Calculated properties

| Compound | Space group | Method | Formation energy from the elements [eV atom⁻¹] |
|---|---|---|---|
| AlCuCo | F-43m, No. 216 | MS2 | 0.30 |